Formula & Space group & Case & experiment & Theory & Remark & Effective mass of electrons [m0] \\
\hline
InS & P6_3/mmc & lattice parameters set to InSe values & unstrained InS (orthorhombic, Pnnm): electron mass 0.4 m_e & LDA (VWN) & doubtful: the gap is so narrow that the bands may be inverted & 0.09 \\
BiSbSe3 & - & ultrathin sheet, in-plane εxx = εyy = +2.25% & - & DFT (LDA) & - & 0.10 \\
ScYN2 & P3m1 & lattice parameters set to ScInN2 values & - & DFT-PBE & - & 0.63 \\
WSSe & Cm & ε_[010] = +1.5%, uniaxial & - & GLLB-SC & - & 0.53 \\
Ca2ZrGeO6 & Amm2 & - & - & DFT-PBEsol & - & 0.42 \\
ScTeCl & - & ultrathin sheet & - & DFT (LDA) & - & 0.88 \\
ordered MoS0.5Se1.5 & - & ultrathin sheet, in-plane εxx = εyy = -1.6% & - & GFN1-xTB (tight binding) & - & 0.63 \\
InAl2As2Sb & Imm2 & ε_[001] = -2%, uniaxial & - & DFT-PBEsol & - & 0.06 \\
ordered Sn0.75Ge0.25O & P2_1 & -3% biaxial strain in (010), no Poisson relaxation & - & rev-vdW-DF2 & - & 0.33 \\
ordered Hf0.25Ti0.75O2 & C2/m & ε_[001] = +1.5%, uniaxial & - & DFT-PBE & doubtful & 0.97 \\
ClF3 & Cmc2_1 & - & - & rev-vdW-DF2 & doubtful & 4.23 \\
Na2SeO & P-6m2 & - & - & DFT-PBE & - & 0.50 \\
Pb2ZrTiO6 & Pmm2 & - & - & DFT-PBE & doubtful & 1.15 \\
ordered In0.5Al0.5As & P3m1 & ε_[0001] = +1.2%, uniaxial & - & DFT-PBEsol & - & 0.04 \\
LaScO3 & P3m1 & - & - & r²SCAN+rVV10 & - & 1.02 \\
K2AgF3 & P-3m1 & - & - & PBE+U & - & 0.69 \\